First-principles data

Compound & Symmetry & Case & Functional & Remark & Result & measured \\
\hline
SrPtGe3 & I4mm & -3% biaxial strain in the (001) plane & DFT (r2SCAN) & - & near-Fermi-level density of states (DOS, window half-width ≈ 0.2 eV) 0.278 states/eV per atom; strain energy 15.10 meV per atom; mean in-plane stress σ∥ (positive = tensile) -4.179 GPa & - \\
ZrIr₂Au & P4/mmm, No. 123 & - & DFT (r2SCAN) & doubtful & bulk modulus B 247 GPa & - \\
CuInSn & C2/m, No. 12 & on the lattice of AuInSn & TM & - & calculated E_gap 0.00 eV & - \\
In2AlN2As & Cm & - & r²SCAN-L & - & near-Fermi-level density of states (DOS, window half-width ≈ 0.2 eV) 0.162 states/eV per atom & - \\
Zn₄InAlO₇ & P6₃/mmc, No. 194 & -1.6% uniaxial strain along [1-100] & HSE06@PBE & - & calculated lowest direct band-gap energy E_dir 3.058 eV & - \\
KNaNpCl₆ & Cm, No. 8 & - & hybrid DFT (HSE06) & - & total magnetic moment per atom 0.33 Bohr magnetons per atom & - \\
V₂GaGe & P6₃/mmc, No. 194 & - & DFT (PBEsol) & - & mean atomic volume 15.2 Å^3/atom & - \\
D022 NbAl3 & I4/mmm & - & hybrid DFT (HSE06) & - & calculated E_gap 0.00 eV & NbAl3 (tI8 (Al3Ti type), I4/mmm): band gap = 0 eV (a metal, no gap) \\
Ti12Cu3Ni & I4/mmm & - & hybrid DFT (HSE06) & - & mean atomic volume 15.6 Å^3/atom & - \\
MgCu2ZnO4 & Pmm2 & Pmm2 order with 33% unlike pairs & SevenNet-l3i5 (machine-learned potential) & - & mean atomic volume 11.4 Å^3/atom & - \\
Ir₃Pt₂Ni & C2/m, No. 12 & - & OFR2 & - & near-Fermi-level density of states (DOS, window half-width ≈ 0.2 eV) 1.362 states/eV per atom & - \\
Ba6SSe3Te2 & C2/m & -0.8% biaxial strain in the (100) plane & DFT (PBEsol) & - & mean atomic volume 36.4 Å^3/atom & - \\
Nb2Re7 & P-3m1 & - & rSCAN & - & near-Fermi-level density of states (DOS, window half-width ≈ 0.2 eV) 0.775 states/eV per atom & - \\
In₃Al₂P₂Sb₃ & R3m, No. 160 & - & B3PW91 & - & calculated E_gap 0.65 eV & - \\
WMo₂SnSe₈ & P3m1, No. 156 & on the lattice of WMo2VSe8 & PBEsol+SOC & - & calculated E_gap 0.00 eV & - \\
Cs2SeS2 & Cmc21 & -3% uniaxial strain along [001] & hybrid DFT (HSE06) & - & calculated lowest direct band-gap energy E_dir 2.248 eV; mh* (harmonic average over directions) 3.767 m_e & - \\
Sr₂MgSe₃ & Immm, No. 71 & - & DFT (PBEsol) & doubtful & me* 0.19 m_e & - \\
Rb₃TaTe₄ & I4̄3m, No. 217 & - & DFT (PBEsol) & - & softest optical mode frequency at q = 0 (negative if unstable) 37.67 cm-1 & - \\
CsNiS₂ & Immm, No. 71 & - & DFT (PBEsol) & - & mean atomic volume 26.1 Å^3/atom & - \\
SrHfO₃ & Cmcm, No. 63 & +2% uniaxial strain along [100] & DFT (PBEsol) & - & mean atomic volume 20.9 Å^3/atom & - \\
C₁₀H₁₁NTe & P1̄, No. 2 & at 4 GPa & DD-RSH-CAM & - & calculated lowest direct band-gap energy E_dir 4.395 eV & - \\
Sm2CN2O2 & P-3m1 & - & PBEsol+SOC & - & total magnetic moment per atom 1.42 Bohr magnetons per atom & - \\
La6Sn3O2 & I4/mmm & - & MACE-MPA-0 (machine-learned potential) & without LO-TO splitting & highest Γ-point phonon frequency 246 cm-1 & - \\
CsLaOTe & R3m, No. 160 & - & DFT (PBEsol) & without LO-TO splitting & highest Γ-point phonon frequency 272 cm-1 & - \\
MgHgZn₄Te₆ & P3m1, No. 156 & - & hybrid DFT (HSE06) & - & formation enthalpy -0.61 eV per atom & - \\
SnC₁₂Si & R3m, No. 160 & - & GFN1-xTB (tight binding) & - & mean atomic volume 7.4 Å^3/atom & - \\
Y₄SiGeTe₂ & P2/m, No. 10 & - & DFT (PBEsol) & - & near-Fermi-level density of states (DOS, window half-width ≈ 0.4 eV) 0.249 states/eV per atom & - \\
C₂H₄Sb₄ & P2₁/c, No. 14 & -1% biaxial strain in the (010) plane & rVV10 & - & mean atomic volume 18.3 Å^3/atom & - \\
TaNbRu₃Co₃ & P4̄m2, No. 115 & - & WC & - & near-Fermi-level density of states (DOS, window half-width ≈ 0.2 eV) 1.115 states/eV per atom & - \\
PtAuO₂ & P2/m, No. 10 & - & SevenNet-l3i5 (machine-learned potential) & - & softest optical mode frequency at q = 0 (negative if unstable) 24.79 cm-1 & - \\
PbSnZnSe3 & I4mm & - & MS-PBEl & - & formation enthalpy -0.34 eV per atom & - \\
Co₃Pt₂Cu₂ & C2/m, No. 12 & - & HSE03 & - & total magnetic moment per atom 0.97 Bohr magnetons per atom & - \\